Compound & System & Theory & Remark & Surface reaction barrier from the adsorbed reactant, E$_{act}$ [eV] & Energy of the transition state above the separated reactants [eV] & Reverse reaction barrier relative to the adsorbed product state [eV] & Overall reaction barrier, maximum energy rise from any state to a subsequent state, including product desorption [eV] \\
\hline
H/Si(111) & reaction GeH3(g) + H* → GeH4(g) (abstraction by a radical) at a surface Si atom, 1.15 nm² cell & HSE06-D3(BJ)//r2SCAN+rVV10 & r2SCAN+rVV10 missed its lab check on barriers; a barrierless path may exist & 0.10 & -0.22 & 0.32 & 0.25 \\